Simulation summary

* tetragonal Al₄Mn₅Ta in P4/mmm, (110) surface plane, thickness t = 8.4 Å: HSE06 hybrid DFT (remark: doubtful: it includes the strain energy of another functional's geometry) surface energy γ 1.33 J/m2